Computed values

| formula | space group | theory | remark | energy relative to the C2 structure [meV/atom] |
|---|---|---|---|---|
| TeSe2 | Cmmm | r2SCAN | doubtful: it includes the strain energy of another functional's geometry | 94.28 |
| TeS2 | R-3m | rev-vdW-DF2 | doubtful: two programs disagree under rev-vdW-DF2 | 21.96 |